r2SCAN+U predicts that orthorhombic FeB₄O₇ (space group Fdd2) has an incompressibility of 233 GPa.
the study of a defect in DD-RSH-CAM (with r2SCAN+rVV10's lattice and size correction) gives F vacancy in Ag3(BF4)Te (space group P213) a DD-RSH-CAM donor ionization energy of 0.70 eV and a depth of the deepest anion vacancy level from the nearest band edge (DD-RSH-CAM) of 0.70 eV.